* CoPtNi6Si8 (Pm, monoclinic), -1% (001) biaxial strain: DFT-PBEsol near-Fermi-level density of states (DOS, window half-width ≈ 0.4 eV) 0.271 states/eV per atom, ΔE vs. the undeformed cell 2.202 meV per atom, average in-plane stress (σxx + σyy)/2 (tensile > 0) -2.485 GPa